Computed values

Formula	System	Theory	Remark	Stable defect charge state q from VBM to CBM of Si [e]
Si dangling bond (backed by three O) with added SH near the interface of SiO2 on Si(001)	3.1 Å into the amorphous SiO2 from interface 1	HSE06	one site in one model; shallow levels aren't counted; a lower structure may be missing	0.00